When Ga4CO4 (I-4) is calculated with SevenNet-l3i5+D3(BJ) (machine-learned potential), the lowest zone-center optical phonon frequency (negative if imaginary) is 141.8 1/cm.